Calculated properties

formula  case  method  remark  result
the reaction TiCpCl2* → TiCpCl* + Cl* on Si-terminated TiSi(210) (axes b < c < a)  -  RPBE//rev-vdW-DF2  this method puts whole depositions too far uphill  energy change of the surface reaction, each species adsorbed on its own 0.08 eV
CH2CHCH2-precovered Ru(0001) (2.9 CH2CHCH2 per nm²) with adsorbed CH3CH2I  surface cell area 1.02 nm²  rev-vdW-DF2  -  shortest I–Ru bond length between adsorbate and surface 2.74 Å; max. C-H bond length (adsorbate) 1.11 Å; intra-adsorbate C–C bond length 1.50 Å; C–I bond distance in the adsorbate 2.37 Å